Computed values

compound; symmetry; method; remark; result; observed
krypton; Fm-3m; HSE06+D3; -; "⟨d_NN⟩ 4.305 angstrom; lattice constant a 6.088 angstrom; avg. NN distance at the Kr site (12 neighbors) 4.305 angstrom"; a = 5.81 Å (fcc, solidified gas)
Mo2ReSe8W; Imm2; vdW-DF-cx; doubtful: it includes the strain energy of another functional's geometry; ΔH_f -0.46 eV per atom; -